Computed values

Within PBEsol+DMFT, CoGe2 (space group Cmce) is found to have a largest long-lived d-shell local moment in the paramagnetic state of 0.105 Bohr magnetons, a largest instantaneous d-shell magnetic moment of 1.352 Bohr magnetons and a m*/m$_{band}$ of 1.238.
niobium(II) oxide (space group No. 166) (in the VO lattice) was studied in PBEsol+DMFT, where its largest long-lived d-shell local moment in the paramagnetic state equals 0.040 Bohr magnetons, its largest instantaneous d-shell magnetic moment equals 1.505 Bohr magnetons and its m*/m$_{band}$ equals 1.093.
Within PBEsol+DMFT, TiCoGe (space group No. 189) (under uniaxial strain of -1.2% in the [11-20] direction) is found to have a largest long-lived d-shell local moment in the paramagnetic state of 0.274 Bohr magnetons, a largest instantaneous d-shell magnetic moment of 1.613 Bohr magnetons and a m*/m$_{band}$ of 1.408.
Within PBEsol+DMFT, Mn$_2$InSbO$_6$ (space group No. 146) (remark: not the ground state) is found to have a largest long-lived d-shell local moment in the paramagnetic state of 4.856 Bohr magnetons and a largest instantaneous d-shell magnetic moment of 4.871 Bohr magnetons.
Ti2InC (space group P63/mmc) was studied in PBEsol+DMFT, where its largest long-lived d-shell local moment in the paramagnetic state equals 0.098 Bohr magnetons, its largest instantaneous d-shell magnetic moment equals 1.558 Bohr magnetons and its m*/m$_{band}$ equals 1.113.
Within PBEsol+DMFT, BaTiAs2 (space group P63/mmc) (+3.6% biaxial strain in the (0001) plane) is found to have a largest long-lived d-shell local moment in the paramagnetic state of 0.076 Bohr magnetons, a largest instantaneous d-shell magnetic moment of 1.487 Bohr magnetons and a m*/m$_{band}$ of 1.111.
Sr$_2$Ni$_2$OSe$_2$F$_2$ (space group No. 139) (at 12 GPa) was studied in PBEsol+DMFT, where its largest long-lived d-shell local moment in the paramagnetic state equals 1.772 Bohr magnetons and its largest instantaneous d-shell magnetic moment equals 1.841 Bohr magnetons.
LaRh3Ga2 (space group P6/mmm) was studied in PBEsol+DMFT, where its largest long-lived d-shell local moment in the paramagnetic state equals 0.028 Bohr magnetons, its largest instantaneous d-shell magnetic moment equals 1.190 Bohr magnetons and its m*/m$_{band}$ equals 1.082.
B2 MnZn (in the MnAl lattice) was studied in PBEsol+DMFT, where its largest long-lived d-shell local moment in the paramagnetic state equals 3.193 Bohr magnetons and its largest instantaneous d-shell magnetic moment equals 3.385 Bohr magnetons.
L12 TiPd$_3$ (space group No. 221) ((001) plane strained biaxially by +2%) was studied in PBEsol+DMFT, where its largest long-lived d-shell local moment in the paramagnetic state equals 0.203 Bohr magnetons, its largest instantaneous d-shell magnetic moment equals 1.603 Bohr magnetons and its m*/m$_{band}$ equals 1.234.
Within PBEsol+DMFT, La4Ni2Zn2BC (space group I4/mmm) is found to have a largest long-lived d-shell local moment in the paramagnetic state of 0.062 Bohr magnetons, a largest instantaneous d-shell magnetic moment of 1.080 Bohr magnetons and a m*/m$_{band}$ of 1.069.
RhCd2 (space group P4/mmm) was studied in PBEsol+DMFT, where its largest long-lived d-shell local moment in the paramagnetic state equals 0.054 Bohr magnetons, its largest instantaneous d-shell magnetic moment equals 1.008 Bohr magnetons and its m*/m$_{band}$ equals 1.093.